With DFT (r2SCAN), we obtain for a Zn atom (bonded to 3 O; 3.62 Å from the defect) at an O vacancy (charge +2; the missing O was bonded to 4 Zn; nearest metals Zn at 1.6 Å, Zn at 1.9 Å, Zn at 2.2 Å, Zn at 2.5 Å and Zn at 3.1 Å) in gallium zinc oxide (amorphous, 1 Ga per 5 Zn) (remark: not checked against measurements; a learned potential made the glass; includes a lasting rearrangement of the glass; without the cell's charged background, about 0.2 eV higher per unit of positive charge; with the core hole its sign may differ) a Zn 1s XPS binding energy shift (initial-state approximation) referenced to the mean of all Zn sites in the defect-free film of 0.55 eV and an initial-state Zn 1s core-level shift (CLS) from the same atom's binding energy in the pristine structure of -0.26 eV.
Calculations on a Zn atom (bonded to 4 O; 2.49 Å from the defect) at interstitial H (charge +1; as a hydroxyl; nearest metals Zn at 2.3 Å, Zn at 2.4 Å, Zn at 2.5 Å, Zn at 2.5 Å and Zn at 2.8 Å) in amorphous In-Zn oxide (In:Zn = 1:5) with DFT (r2SCAN) (remark: not checked against measurements; a learned potential made the glass; without the cell's charged background, about 0.2 eV higher per unit of positive charge; with the core hole its sign may differ) yield a Zn 1s XPS binding energy shift (initial-state approximation) referenced to the mean of all Zn sites in the defect-free film of 0.19 eV and an initial-state Zn 1s core-level shift (CLS) from the same atom's binding energy in the pristine structure of 0.18 eV.